Simulation summary

We ran r2SCAN+rVV10 on Bi_1 on clean RuAl(110) (unreacted with the surface) (remark: this method missed its lab check; the program warned about an electronic state; the slab's magnetism may be an artefact) and found that its binding energy against the free atom (positive if bound) is 3.87 eV.
We ran rev-vdW-DF2 on a single Cu adatom on bare monoclinic WO3(001) (unreacted with the surface) (remark: the same calculation in r2SCAN+rVV10 missed its lab check) and found that its binding energy against the free atom (positive if bound) is 3.14 eV.
We ran HSE06+D3(BJ)//r2SCAN+rVV10 on a single Au adatom on one-layer MoSe2 (unreacted with the surface) (remark: the same calculation in r2SCAN+rVV10 missed its lab check) and found that its binding energy against the free atom (positive if bound) is 1.02 eV.
We ran r2SCAN+rVV10 on a single Re adatom on Mo(110) (unreacted with the surface) (remark: this method missed its lab check) and found that its binding energy against the free atom (positive if bound) is 6.51 eV.
We ran HSE06+D3(BJ)//r2SCAN+rVV10 on a single Zn adatom on bare GaN(10-10) (unreacted with the surface) (remark: the same calculation in r2SCAN+rVV10 missed its lab check) and found that its binding energy against the free atom (positive if bound) is 1.10 eV.
We ran r2SCAN+rVV10 on a single Mn adatom on Ir(111) (unreacted with the surface) (remark: this method missed its lab check) and found that its binding energy against the free atom (positive if bound) is 3.95 eV.
When a single Au adatom on bare rutile TiO2(110) (unreacted with the surface) is calculated with rev-vdW-DF2 (remark: the same calculation in r2SCAN+rVV10 missed its lab check; depends on the slab's thickness), the binding energy against the free atom (positive if bound) is 0.76 eV.
When an isolated Sn adatom on clean β-Si3N4(0001) (unreacted with the surface) is calculated with rev-vdW-DF2 (remark: the same calculation in r2SCAN+rVV10 missed its lab check; the program warned about an electronic state; the surface is metastable, as it has a lower form), the binding energy against the free atom (positive if bound) is 4.03 eV.
We ran r2SCAN+rVV10 on an adsorbed Fe monomer on fully H-capped Si(111) (one H per topmost Si) (including any reaction with the surface) (remark: this method missed its lab check; an atom lies within the surface; it reacts with the surface, and a lower structure may well be missing) and found that its binding energy against the free atom (positive if bound) is 3.21 eV.
When an individual Ir adatom on the (2×1) reconstruction of Ge(100) with all dimer atoms singly H-terminated (including any reaction with the surface) is calculated with rev-vdW-DF2 (remark: the same calculation in r2SCAN+rVV10 missed its lab check; it reacts with the surface, and a lower structure may well be missing), the binding energy against the free atom (positive if bound) is 6.24 eV.
We ran HSE06+D3(BJ)//r2SCAN+rVV10 on a single Co adatom on bare hexagonal La2O3(0001) (unreacted with the surface) (remark: the same calculation in r2SCAN+rVV10 missed its lab check) and found that its binding energy against the free atom (positive if bound) is 1.38 eV.
We ran rev-vdW-DF2 on Fe_1 on clean MgO(100) (unreacted with the surface) (remark: the same calculation in r2SCAN+rVV10 missed its lab check) and found that its binding energy against the free atom (positive if bound) is 1.44 eV.
When a single Ta adatom on bare wurtzite ZnO(10-10) (including any reaction with the surface) is calculated with rev-vdW-DF2 (remark: the same calculation in r2SCAN+rVV10 missed its lab check; may include a change of the surface itself; it reacts with the surface, and a lower structure may well be missing), the binding energy against the free atom (positive if bound) is 9.26 eV.
When an adsorbed In monomer on the half-monolayer (2×1) phase of O on W(110) (O in threefold hollow sites) (unreacted with the surface) is calculated with r2SCAN+rVV10 (remark: this method missed its lab check), the binding energy against the free atom (positive if bound) is 2.75 eV.
We ran PBEsol on a single In adatom on TiN(111), with a full layer of F in the places of the next N (unreacted with the surface) (remark: the same calculation in r2SCAN+rVV10 missed its lab check; an idealized termination) and found that its binding energy against the free atom (positive if bound) is 0.92 eV.
When a single Sn adatom on one-layer WS2 (unreacted with the surface) is calculated with r2SCAN+rVV10 (remark: this method missed its lab check), the binding energy against the free atom (positive if bound) is 1.01 eV.